{"formula": "Pt8Al (100)", "sg": "I4/mmm, tetragonal", "case": "d_slab = 4.1 Å", "xc": "HSE06", "electron work function [eV]": 5.15}
{"formula": "Ti2Nb3N5 (110)", "sg": "I4/mmm, tetragonal", "case": "d_slab = 4.3 Å", "xc": "BEEF-vdW", "electron work function [eV]": 3.35}
{"formula": "MgRuIrSn (110)", "sg": "F-43m, cubic", "case": "d_slab = 8.9 Å", "xc": "PBEsol", "electron work function [eV]": 4.54}
{"formula": "Sc5SnBi4 (110)", "sg": "I4/m, tetragonal", "case": "d_slab = 6.6 Å", "xc": "HSE06", "electron work function [eV]": 4.53}